ordered Ge0.5Si2.5N4 (Pm), -1.5% uniaxial deformation along [001] | PBE | volume: 10.9 Å³ per atom